According to DFT-LDA, VTi2ZrSi4 (Pmm2) has a volume per atom of 15 Å3/atom.
At the MACE-MPA-0 (machine-learned potential) level, Cd2AsCl (P3m1) (-2% uniaxial strain along [0001]) (remark: doubtful: it relaxed to a cell whose proportions differ from the given one's by over 8%) shows a volume per atom of 31 Å3/atom.